When a Nb atom occupying a Ga lattice site in GaAl₇N₈ (Cm) (an ordered alloy) is calculated with r²SCAN, the distance from the Nb atom to its nearest neighbour, N (charge -1) is 2.09 Å and the displacement of the Nb atom from the lattice site (charge -1) is 0.19 Å.